Simulation summary

r2SCAN+rVV10 gives a 6-atom Ti cluster on monolayer MoS2 (lowest flat-lying form) a min. d(Ti–Ti), intracluster of 2.96 Å, a min. distance to a surface sulfur atom of 2.26 Å, a net atomic charge summed over the cluster, Bader method of 5.70 e, a net Hirshfeld spin moment of the cluster of 4.8 Bohr magnetons and an adhesion energy from a single-point free-cluster reference at the supported geometry (positive if bound) of 12.85 eV.
r2SCAN+rVV10 predicts that Ti_6 cluster on the clean TiN(100) surface (lowest heaped or upright form) has a min. d(Ti–Ti), intracluster of 2.34 Å, a min. distance to a surface nitrogen atom of 1.94 Å, a net atomic charge summed over the cluster, Bader method of 1.88 e, a net Hirshfeld spin moment of the cluster of 1.5 Bohr magnetons and an adhesion energy from a single-point free-cluster reference at the supported geometry (positive if bound) of 13.49 eV.